Q: What does r²SCAN give for an O atom (bonded to 1 In, 1 Ga and 1 Zn; 3.54 Å from the defect) at an O vacancy (charge 0; the missing O was bonded to 2 Ga and 1 Zn; nearest metals Ga at 1.4 Å, Ga at 1.5 Å, Zn at 2.8 Å, In at 2.9 Å and In at 3.4 Å) in InGaZnO4 in the amorphous phase (remark: such values missed their lab check; a learned potential made the glass; includes a lasting rearrangement of the glass)?
A: The C_Q(¹⁷O) is 6.02 MHz and the quadrupole asymmetry parameter η is 0.05.